r2SCAN+rVV10 with HSE06 band edges run on hexagonal Ru (10-11) on a cubic ZnS (110) substrate (remark: this method failed a lab check: a barrier's change between two metals on one substrate) finished: E_c − E_F at the interface = 0.867 eV, E_F − E_v at the interface = 2.54 eV
r2SCAN with HSE06 band edges run on Sc on an AlP (001) substrate (remark: this method failed a lab check: a barrier's change between two contacts on one III–V crystal; this method failed a lab check: a barrier's change between two nitrides or other such compounds on Si or Ge) finished: E_c − E_F at the interface = 0.304 eV, E_F − E_v at the interface = 1.95 eV
r2SCAN with HSE06 band edges run on Tb on CdZnTe2(110) (remark: this method failed a lab check: a barrier's change between two contacts on one III–V crystal; this method failed a lab check: a barrier's change between two nitrides or other such compounds on Si or Ge; 4f levels left out) finished: E_c − E_F at the interface = 0.129 eV, E_F − E_v at the interface = 1.35 eV
r2SCAN+rVV10 with HSE06 band edges run on P-6m2 MoP(10-10) on Fm-3m CaS(100) (remark: this method failed a lab check: a barrier's change between two metals on one substrate) finished: E_c − E_F at the interface = 2.00 eV, E_F − E_v at the interface = 1.40 eV
r2SCAN+rVV10 with HSE06 band edges run on single-layer SnS on a PdBi2 electrode (remark: this method failed a lab check: a barrier's change between two contacts, against spectra) finished: E_c − E_F at the interface = 0.805 eV, E_F − E_v at the interface = 1.33 eV
r2SCAN+rVV10 with HSE06 band edges run on body-centered tetragonal In (110) on a tetragonal Sr4As2O (001) substrate (remark: this method failed a lab check: a barrier's change between two metals on one substrate) finished: E_c − E_F at the interface = 0.587 eV, E_F − E_v at the interface = 1.16 eV
r2SCAN+rVV10 with HSE06 band edges run on tetragonal TaO2 (100) on a rhombohedral Al2O3 (0001) substrate (remark: this method failed a lab check: a barrier's change between two metals on one substrate) finished: E_c − E_F at the interface = 5.82 eV, E_F − E_v at the interface = 2.38 eV
r2SCAN+rVV10 with HSE06 band edges run on bcc Na (110) on a cubic Ge (110) substrate, fit 2 (remark: this method failed a lab check: a barrier's change between two metals on one substrate) finished: E_c − E_F at the interface = 0.794 eV, E_F − E_v at the interface = -0.123 eV
r2SCAN+rVV10 with HSE06 band edges run on hexagonal Pt2Ge (10-10) on a hexagonal BaAgP (10-10) substrate (remark: this method failed a lab check: a barrier's change between two metals on one substrate) finished: E_c − E_F at the interface = 0.799 eV, E_F − E_v at the interface = -0.0639 eV
r2SCAN+rVV10 with HSE06 band edges run on monolayer MoSe2 on ZrC(100) (remark: this method failed a lab check: a barrier's change between two contacts, against spectra) finished: E_c − E_F at the interface = 0.337 eV, E_F − E_v at the interface = 1.47 eV
r2SCAN with hybrid band edges run on amorphous Ta0.6Ge0.4O2.3/4H-SiC interface (remark: a learned potential made the glass; this method failed a lab check: barrier for electrons) finished: ΔE_c (Ta0.6Ge0.4O2.3 relative to 4H-SiC) = 0.631 eV
r2SCAN+rVV10 with HSE06 band edges run on P-6m2 ZrTe(10-11) on P63mc AlN(10-10) (remark: this method failed a lab check: a barrier's change between two metals on one substrate) finished: E_c − E_F at the interface = 1.84 eV, E_F − E_v at the interface = 3.80 eV
r2SCAN with hybrid band edges run on amorphous LaPO4 on 4H-SiC (remark: a learned potential made the glass; this method failed a lab check: barrier for electrons) finished: ΔE_c (LaPO4 relative to 4H-SiC) = 2.46 eV
r2SCAN+rVV10 with HSE06 band edges run on single-layer GeS on a TiN (100) electrode (remark: this method failed a lab check: a barrier's change between two contacts, against spectra) finished: E_c − E_F at the interface = 0.323 eV, E_F − E_v at the interface = 2.08 eV
r2SCAN+rVV10 with HSE06 band edges run on Ta (110)/ZrO2-ended BaZrO3 (001) interface finished: E_c − E_F at the interface = 0.832 eV
r2SCAN+rVV10 with HSE06 band edges run on P4/mmm FePt(001) on Fm-3m CaS(100) (remark: this method failed a lab check: a barrier's change between two metals on one substrate) finished: E_c − E_F at the interface = 1.31 eV, E_F − E_v at the interface = 2.09 eV